Task: estimate the r²SCAN result for AgAsO$_{8}$S$_{2}$ [R-3, no. 148].
Answer: ab-plane effective electron mass 0.73 m0 and c-axis electron effective mass 1.1 m0

Task: estimate the r²SCAN result for BaCu$_{2}$EuF$_{2}$S$_{2}$ [P4mm, no. 99].
Answer: EFG tensor eigenvalue V$_{zz}$ for F -1.99 ×10²¹ V/m² and EFG asymmetry (F) 0.53

Task: estimate the r²SCAN result for LiTlTcF6 [P-31c].
Answer: EFG tensor eigenvalue V$_{zz}$ for Li -0.02 ×10²¹ V/m², EFG asymmetry (Li) 0.00, magnitude of C$_{Q}$(Li) 0.019 MHz, highest pure quadrupole resonance frequency of lithium 0.010 MHz, EFG tensor eigenvalue V$_{zz}$ for Tl -8.93 ×10²¹ V/m² and EFG asymmetry (Tl) 0.00

Q: What does r²SCAN give for Co$_{2}$ScTi [Fm-3m, no. 225]?
A: The modulus of rigidity (G) is 77.6 GPa, the E-modulus is 194 GPa, the Poisson's ratio is 0.25, the density is 6.10 g cm⁻³, the bulk modulus (K) is 129 GPa and the universal anisotropy is 0.03.

Q: What does r2SCAN+U give for MnNiO$_{8}$P$_{2}$ [R3, no. 146]?
A: The oxygen 2p occupation number per atom is 5.0 and the occupied O 2p band centre relative to the VBM is -3.53 eV.

Q: What does r²SCAN give for ZrIrPdIn [F-43m]?
A: The optical reflectivity R at 450 nm is 43 %, the optical reflectivity R at 550 nm is 40 %, the optical reflectivity R at 633 nm is 47 % and the optical reflectivity R at 650 nm is 48 %.

Q: What does r²SCAN give for AsOSc$_{2}$ [R-3m, no. 166]?
A: The nearest-neighbour bond length d(Sc–O) is 2.37 Å and the nearest-neighbour bond length d(Sc–As) is 2.62 Å.

Q: What does r²SCAN give for Br$_{5}$CLa$_{3}$ [C2/c, no. 15]?
A: The non-SOC r2SCAN band gap is 2.47 eV.